Calculated properties

[PBEsol] FeCo4Ni (P3m1), +0.5% biaxial strain in the (0001) plane: mean density of states in a window of roughly ±0.2 eV centred on EF = 0.919 states/eV per atom, spin polarization ratio near the Fermi energy = -55.01 %, highest spin magnetic moment among all atomic sites = 2.294 μB, strain-induced change in total energy = 0.602 meV per atom, mean in-plane stress σ∥ (positive = tensile) = 2.393 GPa